MS2 predicts that TiGeO4 (#31) (remark: doubtful: it includes the strain energy of another functional's geometry) has an E_f of -2.54 eV/atom.
GGA-PBE gives HfWB2 (#38) (remark: doubtful: it includes the strain energy of another functional's geometry) an E_f of -0.68 eV/atom.
PBE+D3(BJ) predicts that HfSn3S5Se3 (#6) has an E_f of -0.72 eV/atom.
PBE+D3(BJ) gives Ba2N (dibarium nitride) (#166) an E_f of -0.54 eV/atom.